Simulation summary

Formula & Space group & System & Method & ΔH$_f$ [eV per atom] & experiment \\
\hline
Pb$_2$P$_2$Se$_6$ (lead hexaselenohypodiphosphate) & R-3 & - & r2SCAN+rVV10 & -0.37 & - \\
LiI$_3$ & P4$_2$/mcm & - & r2SCAN+D4 & -0.58 & - \\
SrCaIBr$_3$ & P2$_1$ & - & r2SCAN meta-GGA & -2.23 & - \\
NiHgIn$_4$ & Cmmm & spin polarization neglected & r2SCAN meta-GGA & -0.06 & - \\
InSeBr (indium selenide bromide) & R3m & - & HSE06+D3 & -0.77 & - \\
rhombohedral Li2AuN3 & R-3m & - & r2SCAN meta-GGA & -0.30 & - \\
AlTi$_4$N$_3$ & P6$_3$/mmc & - & GGA-PBEsol & -1.63 & - \\
YC$_2$ (yttrium dicarbide) & Pa-3 & - & r2SCAN meta-GGA & -0.04 & YC2 (I4/mmm): formation enthalpy = -105 kJ/mol (298 K, solid-state galvanic cell) \\
AcHS & P4/nmm & - & r2SCAN meta-GGA & -1.81 & - \\
Pb$_3$GeO$_5$ & P2$_1$ & - & r2SCAN meta-GGA & -1.48 & - \\
Tl$_2$TeCl$_6$ & Fm-3m & - & r2SCAN+rVV10 & -1.03 & - \\
KLaTe$_2$ & R-3m & - & r2SCAN meta-GGA & -1.77 & - \\